a regular Si-Si bond with added 2 H near the interface of SiO2 on relaxed Si0.5Ge0.5(001), 0.7 Å into the Si0.5Ge0.5 from interface 2
functional: r²SCAN
remark: one site in one model; not checked against measurements
binding energy (positive if bound) relative to 2 free H atoms (charge 0 before and after): 4.76 eV
binding energy (positive if bound) relative to 2 free H atoms (Fermi level at the VBM of Si0.5Ge0.5): 4.76 eV
binding energy (positive if bound) relative to 2 free H atoms (Fermi level at mid-gap of Si0.5Ge0.5): 4.76 eV
binding energy (positive if bound) relative to 2 free H atoms (Fermi level at the CBM of Si0.5Ge0.5): 4.76 eV

an N vacancy with added 2 H near the interface of Si3N4 on the polar faces of GaN, 5.1 Å into the amorphous Si3N4 from interface 1, the Ga face, (0001), of GaN against Si3N4
functional: HSE
remark: one site in one model; includes a wider rearrangement of the stack; the carrier is trapped on other atoms nearby; the passivant doesn't stay bonded at the defect; not checked against measurements
binding energy (positive if bound) relative to 2 free H atoms (charge +2 before and after): 6.60 eV

an O vacancy with added 2 H near the interface of amorphous SiO2 on amorphous InGaZnO4 (model 2), 1.2 Å into the amorphous InGaZnO4 from interface 1
functional: HSE
remark: one site in one model; the defect moves or rebonds away from this site; an unsure charge correction; a lower structure may be missing; the passivant doesn't stay bonded at the defect; not checked against measurements
binding energy (positive if bound) relative to 2 free H atoms (Fermi level at the CBM of amorphous InGaZnO4): 4.86 eV